Calculated properties

Q: What does CCSD(T)//ωB97X-D3(BJ) give for the gas-phase ion-pair formation e⁻ + SiHF2Br → SiHFBr⁺ + F⁻ + e⁻ (remark: not checked against measurements)?
A: The minimum energy thermochemically required for the reaction at 0 K is 11.36 eV.

Task: estimate the DD-r2SCAN result for Br$_{\mathrm{O}}$ in m-HfO$_2$ (3-fold Hf-coordinated O site, mean distance 2.08 Å, total magnetic moment 1 μB for q = +2 and 0 μB for q = +1) (remark: it has rearranged away from the named sites; one charge is never the lowest (negative U); the host also self-traps holes; such barriers missed their lab check, and real ones can be far lower).
Answer: classical hole capture barrier at charge +1 from the configuration coordinate diagram 0.00 eV and activation barrier for capture of a hole at charge +1, Marcus model 0.01 eV

Q: What does r2SCAN+rVV10 give for Ru adatom on free-standing 1L 1H-WSe$_2$ with a V_W + 3V_Se defect complex of adjacent sites, cut from the upper face (at the saddle point for penetration through the sheet)?
A: The signed height from the midplane of the layer, positive above is -0.13 Å, the Bader charge of Ru is 0.05 e, the m$_{Hirshfeld}$(Ru) is 0.70 μ_B, the total magnetization is 0 μ_B, the r$_{min}$(Ru–Se) is 2.32 Å and the r$_{min}$(Ru–W) is 2.58 Å.

Task: estimate the r2SCAN + Kubo-Greenwood on PBEsol geometries result for randomly placed Si vacancies in Mo3Si in Pm-3n (3.1 per 100 lattice sites, or 12% of the Si sites, atoms at rest, averaged over directions) (remark: not checked against measurements; the extrapolation to zero broadening is over 20% unsure).
Answer: electrical resistivity in the T → 0 limit 27.5 micro-ohm cm and concentration-normalised residual resistivity of the defects 8.8 μΩ cm per % of sites